{"compound": "MgMn₃CrO₈", "space_group": "Cm, #8", "method": "r2SCAN+U", "bulk over shear modulus": 2.14, "longitudinal sound speed [km/s]": 7.26, "transverse sound speed [km/s]": 3.89, "mean sound speed [km/s]": 4.35, "Debye temperature [K]": 583, "minimum lattice thermal conductivity [W/(m K)]": 1.7}
{"compound": "CuScTe₂", "space_group": "P2/m, #10", "method": "r2SCAN+rVV10", "bulk over shear modulus": 1.94, "longitudinal sound speed [km/s]": 3.86, "transverse sound speed [km/s]": 2.13, "mean sound speed [km/s]": 2.37, "Debye temperature [K]": 241, "minimum lattice thermal conductivity [W/(m K)]": 0.52}
{"compound": "Cu₃VSe₂S₂", "space_group": "Cmm2, #35", "method": "r²SCAN", "bulk over shear modulus": 1.67, "longitudinal sound speed [km/s]": 4.08, "transverse sound speed [km/s]": 2.35, "mean sound speed [km/s]": 2.61, "Debye temperature [K]": 284, "minimum lattice thermal conductivity [W/(m K)]": 0.65}
{"compound": "ordered Ge₀.₁₈₇₅Si₀.₈₁₂₅", "space_group": "P1, #1", "method": "r²SCAN", "bulk over shear modulus": 1.38, "longitudinal sound speed [km/s]": 7.85, "transverse sound speed [km/s]": 4.77, "mean sound speed [km/s]": 5.27, "Debye temperature [K]": 572, "minimum lattice thermal conductivity [W/(m K)]": 1.3}
{"compound": "GdAgSi", "space_group": "P6̄2m, #189", "method": "r²SCAN", "remark": "metallic, and in good metals electrons carry most of the heat", "bulk over shear modulus": 1.65, "longitudinal sound speed [km/s]": 4.54, "transverse sound speed [km/s]": 2.63, "mean sound speed [km/s]": 2.91, "Debye temperature [K]": 317, "minimum lattice thermal conductivity [W/(m K)]": 0.73}
{"compound": "σ-nickel(II) pyrophosphate", "method": "r2SCAN+U", "bulk over shear modulus": 1.88, "longitudinal sound speed [km/s]": 7.45, "transverse sound speed [km/s]": 4.16, "mean sound speed [km/s]": 4.63, "Debye temperature [K]": 631, "minimum lattice thermal conductivity [W/(m K)]": 1.8}
{"compound": "C18H20MnN4O6S2", "space_group": "P-1", "method": "r2SCAN+rVV10", "bulk over shear modulus": 2.69, "longitudinal sound speed [km/s]": 4.52, "transverse sound speed [km/s]": 2.25, "mean sound speed [km/s]": 2.53, "Debye temperature [K]": 350, "minimum lattice thermal conductivity [W/(m K)]": 1.1}
{"compound": "Zr₂NbGe", "space_group": "P4/mmm, #123", "method": "r²SCAN", "remark": "metallic, and in good metals electrons carry most of the heat", "bulk over shear modulus": 2.59, "longitudinal sound speed [km/s]": 5.10, "transverse sound speed [km/s]": 2.57, "mean sound speed [km/s]": 2.88, "Debye temperature [K]": 320, "minimum lattice thermal conductivity [W/(m K)]": 0.79}